With PBEsol, we obtain for Ba2ZrTiSe6 (Fm-3m, No. 225) a lowest zone-center optical phonon frequency (negative if imaginary) of -56.99 cm^-1.